When a 180° domain wall of (010) orientation in Hf0.5Zr0.5O2 in its polar orthorhombic Pca2_1 structure (with the tetragonal pattern reversed and the polar layers shifted by half a cell, cations ordered in planes that alternate along c, at -3% biaxial strain across the polar axis) is calculated with PBEsol (remark: not checked against measurements), the change of P across the DW, with O remaining inside its cation tetrahedron is 127.9 μC/cm². When the 180° domain wall on (010) in polar orthorhombic (Pca21) HfO2 (with the tetragonal pattern reversed and the polar layers shifted by half a cell, at -1% biaxial strain across the polar axis) is calculated with r²SCAN+rVV10 (remark: not checked against measurements), the change of P across the DW, with O remaining inside its cation tetrahedron is 114.3 μC/cm² and the wall-normal expansion is 5 pm. When a 180° domain wall of (110) orientation in Hf0.75Zr0.25O2 in its polar orthorhombic Pca2_1 structure (with the tetragonal pattern kept and the polar layers in register, cations ordered with one Zr in each 12-atom cell) is calculated with r²SCAN+rVV10 (remark: not checked against measurements), the change of P across the DW, with O remaining inside its cation tetrahedron is 108.0 μC/cm² and the wall-normal expansion is 1 pm.